Computed values

r2SCAN gives CuRbCl₂ (Pa3̄) a volume of 32.7 Å³ per atom.